Computed values

crystal	space group	method	result
N3S3Cl3	R3m	r2SCAN+D4	formation energy 0.21 eV/atom
NaBaTl7	P-6m2, hexagonal	DFT-r2SCAN	magnetic moment 0.00 μB/atom
Ga2Nb3Br9	C2/m, monoclinic	DFT-HSE06	calculated least direct gap 1.38 eV
HfTiC2	R-3m	PBEsol, quasi-harmonic to first order	mean linear thermal expansion at 300 K by PBEsol 5.9 10⁻⁶/K; mean linear thermal expansion from 300 to 1000 K by PBEsol 7.2 10⁻⁶/K; mean Grüneisen parameter at 300 K by PBEsol 1.62
Rb2Bi2S3F2	C2/m, monoclinic	DFT-r2SCAN	electronic permittivity by r2SCAN 6.50
VTe4I	P-1, triclinic	DFT-HSE06	calculated least direct gap 1.06 eV
TiNb8C8	P-31m, trigonal	DFT-r2SCAN	mean ε2 of the transitions between bands from 800 to 2500 nm 59.6; mean absorption of a small sphere in water from 700 to 1350 nm 3.8 μm² per μm³; mean absorption of a small sphere in water from 400 to 700 nm 16.9 μm² per μm³
CsLaZnTe3	Cmcm, orthorhombic	DD-r2SCANH with spin-orbit coupling	excess of the least direct gap over the band gap by DD-r2SCANH 0.03 eV